First-principles data

According to PBE0-D3(BJ)//ωB97X-D3(BJ), the gas-phase DEA reaction e⁻ + CdS → Cd + S⁻ (remark: not checked against measurements) has a thermodynamic threshold (T = 0 K) of -1.00 eV. At the ωB97M-V//ωB97X-D3(BJ) level, the gas-phase dissociative ionization e⁻ + AlH(NMe3) → Al(NMe3)⁺ + H + 2 e⁻ (remark: not checked against measurements) shows a thermodynamic threshold (T = 0 K) of 7.62 eV. At the PBE0-D3(BJ)//ωB97X-D3(BJ) level, the gas-phase ion-pair formation e⁻ + SiH(OMe)3 → Si(OMe)3⁺ + H⁻ + e⁻ (remark: not checked against measurements) shows a thermodynamic threshold (T = 0 K) of 9.50 eV. According to B2GP-PLYP-D3(BJ)//ωB97X-D3(BJ), the gas-phase dissociative ionization e⁻ + GeBr3I → GeBr3 + I⁺ + 2 e⁻ (remark: not checked against measurements) has a thermodynamic threshold (T = 0 K) of 12.72 eV. At the PBE0-D3(BJ)//ωB97X-D3(BJ) level, the gas-phase dissociative ionization e⁻ + IrH(CO)4 → Ir(CO)4⁺ + H + 2 e⁻ (remark: not checked against measurements) shows a thermodynamic threshold (T = 0 K) of 9.99 eV. According to CCSD(T)//ωB97X-D3(BJ), the gas-phase dissociative electron attachment e⁻ + AlH(iPr) → AlH + iPr⁻ (remark: not checked against measurements) has a thermodynamic threshold (T = 0 K) of 1.72 eV. According to r²SCAN-D4//ωB97X-D3(BJ), the gas-phase ion-pair formation e⁻ + ZrCl2(OMe)2 → ZrCl2(OMe)⁺ + OCH3⁻ + e⁻ (remark: not checked against measurements) has a thermodynamic threshold (T = 0 K) of 10.43 eV. According to ωB97M-V//ωB97X-D3(BJ), the gas-phase ion-pair formation e⁻ + TaEtCl4 → TaEtCl3⁺ (rearranged) + Cl⁻ + e⁻ (remark: not checked against measurements) has a thermodynamic threshold (T = 0 K) of 6.93 eV. At the CCSD(T)//ωB97X-D3(BJ) level, the capture of a free electron by vapor-phase AsCl2(SH) with dissociation to AsCl2⁻ + SH (remark: not checked against measurements; a ground state's spin is unsure) shows a thermodynamic threshold (T = 0 K) of 0.68 eV. At the r²SCAN-D4//ωB97X-D3(BJ) level, the gas-phase dissociative ionization e⁻ + GaBr3(PMe3) → GaBr3 + PMe3⁺ + 2 e⁻ (remark: not checked against measurements) shows a thermodynamic threshold (T = 0 K) of 9.10 eV. At the B2GP-PLYP-D3(BJ)//ωB97X-D3(BJ) level, CBr3⁺ formation from gas-phase CHBr3 (e⁻ + CHBr3 → CBr3⁺ + H + 2e⁻) (remark: this method's mean absolute error is over its lab check's limit) shows a thermodynamic threshold (T = 0 K) of 11.62 eV. At the ωB97M-V//ωB97X-D3(BJ) level, the gas-phase dissociative ionization e⁻ + Al(OEt) → Al + OEt⁺ (rearranged) + 2 e⁻ (remark: not checked against measurements) shows a thermodynamic threshold (T = 0 K) of 11.32 eV.